Calculated properties

| compound | system | functional | remark | IR band intensity per simulation cell (electric field along the surface normal) [km/mol] |
|---|---|---|---|---|
| α-cristobalite SiO2(101) with 4.9 NH2 per nm² | band of the torsion of CH3 bonded to N (mixed with the Hf-N stretch of N bonded to two C and Hf; one mode per cell) at the reacting site after the step N-H* + Hf(NEtMe)4 → N-Hf(NEtMe)3* + HNEtMe, 1.6 nm² cell | r2SCAN+rVV10 | not checked against measurements; one of several forms of this termination; the product may have lower forms | 1.9 |